| Compound | System | Functional | Remark | Result |
|---|---|---|---|---|
| a-HfO₂ surface covered with fluorine at 6.7 atoms/nm² | reaction Mo(CO)6 → Mo(CO)5* + CO, 1.19 nm² cell | HSE06-D3(BJ)//r²SCAN+rVV10 | r2SCAN+rVV10 missed its lab check on barriers; includes a rearrangement of the surface; one patch of a glass that a learned potential made; the slab has a lower form | activation barrier (from the adsorbed state) 1.46 eV |
| clean (100) surface of TiN | reaction ZnEt2 → ZnEt* + Et* (ZnEt2 = diethylzinc) at a full inhibitor layer of aniline (bound by aniline → C6H6N* + ½ H2; 4.5 per nm²), less one molecule per cell,, 1.78 nm² cell | r²SCAN+rVV10 | not checked against measurements; its electronic state is in doubt | activation barrier (from the adsorbed state) 0.68 eV |
| pristine Cu(110) | reaction Ru(tmm)(CO)3 → Ru(tmm)(CO)2* + CO* (Ru(tmm)(CO)3 = tricarbonyl(trimethylenemethane)ruthenium), 1.08 nm² cell | rev-vdW-DF2//r²SCAN+rVV10 | r2SCAN+rVV10 missed its lab check on barriers; a higher saddle may lie on the way; the adsorbed molecule has a nearly broken bond | activation barrier (from the adsorbed state) 0.86 eV |
| amorphous Si3N4 with 4.3 NH2 and 4.3 NH per nm², carrying the product of N-H* + Ru(acac)3 → N-Ru(acac)2* + Hacac | reaction Ru(acac)2* + H2 → RuH(acac)* + Hacac, 2.33 nm² cell | rev-vdW-DF2//r²SCAN+rVV10 | not checked against measurements; a higher saddle may lie on the way; an approximate top, which may be no true saddle; its edge-sharing tetrahedra may be unusually reactive; one patch of a glass that a learned potential made; the slab has a lower form | activation barrier (from the adsorbed state) 1.22 eV; transition-state energy (relative to the separated reactants) 1.13 eV |
| wurtzite CoO(0001) with 5.7 bridging OH per nm² (a model of cobalt's native oxide) | reaction Hf(NO3)4 → Hf(NO3)3* + NO3*, 1.40 nm² cell | rev-vdW-DF2//r²SCAN+rVV10 | r2SCAN+rVV10 missed its lab check on barriers; a lower path may exist; includes a rearrangement of the surface; the adsorbed molecule has a nearly broken bond; this method nearly closes the oxide's gap | activation barrier (from the adsorbed state) 0.81 eV |
| amorphous Al₂O₃ film surface with an areal OH density of 7.2/nm² | reaction O-H* + MoO2(acac)2 → O-MoO2(acac)* + Hacac (MoO2(acac)2 = bis(acetylacetonato)dioxomolybdenum) at a full inhibitor layer of aniline (bound by aniline + OH* → C6H6N* + H2O; 4.5 per nm²), 1.11 nm² cell | optB88-vdW//r²SCAN+rVV10 | not checked against measurements; a surface atom is drawn up, over an unknown barrier; crowded by its periodic images; from a constrained structure, not a true saddle; one patch of a glass that a learned potential made; the slab has a lower form | activation barrier (from the adsorbed state) 5.33 eV |
| methylated amorphous SiO2 (a model of SiOCH), with 2.8 Si-CH3 and 1.4 OH per nm², carrying the product of O-H* + CoCp2 → O-Co(C5H5)* + CpH | reaction Co(C5H5)* + H2 → CoH* + CpH, 1.45 nm² cell | ωB97M-V//r²SCAN+rVV10 | not checked against measurements; a spin crossing wasn't calculated; one patch of a glass that a learned potential made; the precursor's own reaction is doubtful; the slab may have a lower form | activation barrier (from the adsorbed state) 0.99 eV; transition-state energy (relative to the separated reactants) 1.20 eV |
| pristine W(110) | reaction C8H20NSi* → CH2* + C7H18NSi* at a full inhibitor layer of (tert-butyl)(dimethylamino)dimethylsilane (bound by SiMe2(tBu)(NMe2) → SiC8H20N* + ½ H2; 2.0 per nm²), 1.48 nm² cell | RPBE//r²SCAN+rVV10 | r2SCAN+rVV10 missed its lab check on layers' densities and losses | activation barrier 0.80 eV |
| Si0.5Ge0.5(100)-(2×1), with one H on each dimer atom | reaction Si-H* + MoF6 → Si-F* + MoHF5, 1.22 nm² cell | optB88-vdW//r²SCAN+rVV10 | r2SCAN+rVV10 missed its lab check on barriers; an electron probably moves on adsorption; one random arrangement of the alloy; the path was followed in a higher electronic state | activation barrier (from the adsorbed state) 0.96 eV |
| Si(110), with one H on each top Si atom | reaction Si-H* + HfCp(NMe2)3 → Si-Hf(C5H5)(NMe2)2* + HNMe2 (HfCp(NMe2)3 = (cyclopentadienyl)tris(dimethylamido)hafnium), 1.25 nm² cell | ωB97M-V//r²SCAN+rVV10 | r2SCAN+rVV10 missed its lab check on barriers; a higher saddle may lie on the way | activation barrier (from the adsorbed state) 0.88 eV; transition-state energy (relative to the separated reactants) 0.13 eV |
| bare c-TaN(100) (distorted) | reaction Si(nPr)(OMe)3 → C6H15O3Si* + H* (by C-H scission, with the H going to the surface's N; Si(nPr)(OMe)3 = trimethoxy(propyl)silane), 1.54 nm² cell | rev-vdW-DF2//r²SCAN+rVV10 | r2SCAN+rVV10 missed its lab check on barriers; a structure isn't fully relaxed; its electronic state is in doubt; the ideal slab's distortion is peculiar to this cell | activation barrier (from the adsorbed state) 1.62 eV; transition-state energy (relative to the separated reactants) -1.20 eV |
| Ge(100) (2×1) reconstructed surface with every dimer atom capped by one H | reaction Ge-H* + HfCl4 → Ge-HfCl3* + HCl, 1.28 nm² cell | r²SCAN+rVV10 | this method missed its lab check on barriers | activation barrier (from the adsorbed state) 1.48 eV; transition-state energy (relative to the separated reactants) 0.93 eV |